With DFT-r2SCAN, we obtain for Br6Li2RbSb (R-3) ((0001)-plane biaxial strain: +1.6%, cell clamped out of plane) a lowest zone-center optical phonon frequency (negative if imaginary) of 38.47 1/cm. With rMS-RPBEl, we obtain for AgSbSr2 (R-3m) a theoretical direct band gap of 0.271 eV. With optB86b-vdW, we obtain for GaInIr2 (P4/mmm) a heat of formation of -0.24 eV per atom. With DFT-HSE06, we obtain for Se2Sn (I-42d) ([110] axis strained uniaxially by -1.5%) a unit-cell edge length a of 6.182 Å, a c lattice constant of 10.44 Å, a theoretical density of 4.607 g/cm³, an average nearest-neighbor distance ⟨dNN⟩ of 2.541 Å, a minimum first-shell distance around Se of 2.541 Å and a maximum distance from Se to its first-shell neighbors of 2.541 Å. Experiment gives unstrained Se2Sn (trigonal, P-3m1) a density of 6.01 g/cm³. Calculations on Mo8NbTa (P-1) with DFT-PBEsol yield a DOS within ~0.4 eV of EF of 0.520 states/eV per atom, an arithmetic mean of the Voigt and Reuss shear moduli of 120.3 GPa, an isotropic Young's modulus in the Voigt–Reuss–Hill (VRH) scheme of 313.3 GPa, a highest Γ-point phonon frequency of the simulation cell of 267.3 1/cm, an energy relative to the composition-weighted average of TaMo4 and NbMo4 in their I4/m forms of 0.069 meV atom⁻¹ and a Hill-averaged Poisson ratio of 0.302. With DFT-HSE06, we obtain for B2 CoAl (Pm-3m) (+3.6% shear strain between [110] and [001]) (remark: without LO-TO splitting) a highest Γ-point phonon frequency of 369 1/cm. Calculations on As2Ga3Sb (Pmn2_1) with HSEsol yield a theoretical direct band gap of 0.628 eV. With DFT-PBEsol, we obtain for C3Ge5 (R3m) a lowest zone-center optical phonon frequency (negative if imaginary) of 43.37 1/cm. With DFT-PBEsol, we obtain for PbSe2Sr (C2/m) (at the lattice parameters of SrSnSe2) a lowest zone-center optical phonon frequency (negative if imaginary) of 41.63 1/cm. With DFT-PBEsol, we obtain for Se4Sn5Te (Immm) a theoretical density of 6.322 g/cm³, an average nearest-neighbor distance ⟨dNN⟩ of 2.977 Å, a unit-cell edge length a of 4.250 Å, a lattice parameter b of 6.029 Å, a c lattice constant of 21.26 Å and an average Sn-site bond length (6 nearest neighbors) of 3.010 Å. With DFT-HSE06, we obtain for As2CsCu3K2 (R-3m) a hole effective mass (harmonic mean over directions) of 0.751 m_e and an energy relative to the composition-weighted average of K3Cu3As2 and Cs3Cu3As2 in their R-3m forms of -17.09 meV atom⁻¹. With DFT-r2SCAN, we obtain for Al4TaTi3 (C2/m) a bulk resistivity at room temperature of 20.0 micro-ohm cm. With DFT-r2SCAN, we obtain for AsCNaO (R-3) a theoretical density of 2.861 g/cm³, an average nearest-neighbor distance ⟨dNN⟩ of 1.858 Å, a unit-cell edge length a of 15.07 Å, a c lattice constant of 6.685 Å and an average As-site bond length (2 nearest neighbors) of 1.735 Å. With DFT-r2SCAN, we obtain for MgS2Se2Zn3 (R3m) ([0001] axis strained uniaxially by -1%) a total energy per atom referenced to zero strain of 0.722 meV atom⁻¹ and a uniaxial tensile stress (negative in compression) of -1.053 GPa. Calculations on Al3CoPt2 (P4/mmm) with vdW-DF3-opt1 (remark: without LO-TO splitting) yield a highest Γ-point phonon frequency of 345 1/cm. With DFT-PBEsol, we obtain for NbRh2 (Fd-3m) (remark: without LO-TO splitting) a highest Γ-point phonon frequency of 356 1/cm. With DFT-HSE06, we obtain for CoFeNi2 (P4/mmm) (-1% isotropic strain within the (001) plane) a cell volume per atom of 11.2 Å³ per atom. With HSE12s, we obtain for CaNiAuSi2 (I-4m2) an incompressibility of 109 GPa. Calculations on LaSeO3Cl (P21/m) with DFT-r2SCAN yield a cell volume per atom of 23.6 Å³ per atom. Calculations on BaGe2Ni2O7 (I4/mmm) with DFT-PBEsol (remark: not the ground state) yield a DOS within ~0.4 eV of EF of 0.268 states/eV per atom, a spin polarization P close to the Fermi level of 24.09 %, an arithmetic mean of the Voigt and Reuss shear moduli of 90.03 GPa, an isotropic Young's modulus in the Voigt–Reuss–Hill (VRH) scheme of 230.4 GPa, a C11 of 283.4 GPa and a C12 of 109.4 GPa. Calculations on Hf3MgP4 (Pm-3m) with DFT-HSE06 yield a lowest zone-center optical phonon frequency (negative if imaginary) of 75.33 1/cm. Calculations on β-MoB (Cmcm) (+1.6% biaxial strain in the (001) plane, other dimensions held) with revTPSS yield a DOS within ~0.2 eV of EF of 0.487 states/eV per atom and a mean Fermi velocity ⟨vF⟩ of 5.563 10⁵ m/s. With WC, we obtain for GeSnSr2Zn2 (P-6m2) a cell volume per atom of 25.5 Å³ per atom. Calculations on AlCa2Zn3 (Cm) with DFT-PBEsol yield a DOS within ~0.2 eV of EF of 0.468 states/eV per atom, an arithmetic mean of the Voigt and Reuss shear moduli of 32.12 GPa, an isotropic Young's modulus in the Voigt–Reuss–Hill (VRH) scheme of 80.01 GPa, a directionally averaged bare plasma frequency of 4.200 eV, a product of resistivity and electron mean free path, averaged over directions of 17.54 10⁻¹⁶ Ω m² and a Hill-averaged Poisson ratio of 0.246. Calculations on LiTaTi2 (P4/mmm) (at the lattice parameters of Ti2TaZn) with DFT-PBEsol yield a product of resistivity and electron mean free path in the ab plane of 7.329 10⁻¹⁶ Ω m² and a product of resistivity and electron mean free path along the c direction of 12.81 10⁻¹⁶ Ω m². Calculations on As2B5P2Sb (R3m) with MACE-MPA-0 (machine-learned potential) yield a C44 of 58.87 GPa, a Hill-averaged Poisson ratio of 0.303, a hardness (Vickers, empirical estimate) of 10.33 GPa, a longitudinal acoustic velocity (polycrystalline average) of 7.219 km/s, a polycrystalline shear wave velocity of 3.837 km/s and a Debye temperature (elastic) of 531.5 K. With DFT-r2SCAN, we obtain for C2HfV2 (R-3m) a cell volume per atom of 11.6 Å³ per atom. With DFT-PBEsol, we obtain for BaCa2PSb (P4mm) (remark: doubtful) a hole effective mass (harmonic mean over directions) of 1.183 m_e. Calculations on BaMgO2 (P4/nmm) with vdW-DF3-opt1 yield a theoretical direct band gap of 2.890 eV. Calculations on Ga3Sb3Se2Te4 (P-1) with MACE-MPA-0 (machine-learned potential) yield a lowest zone-center optical phonon frequency (negative if imaginary) of -35.81 1/cm. With DFT-PBEsol, we obtain for In5AlAs6 (P3m1) (remark: without LO-TO splitting) a highest Γ-point phonon frequency of 344 1/cm. Calculations on LaSi2Y (Amm2) with DFT-PBEsol yield a DOS within ~0.2 eV of EF of 0.739 states/eV per atom, a mean Fermi velocity ⟨vF⟩ of 2.980 10⁵ m/s, an arithmetic mean of the Voigt and Reuss shear moduli of 51.48 GPa, an isotropic Young's modulus in the Voigt–Reuss–Hill (VRH) scheme of 127.8 GPa, a directionally averaged bare plasma frequency of 3.169 eV and a product of resistivity and electron mean free path, averaged over directions of 19.19 10⁻¹⁶ Ω m².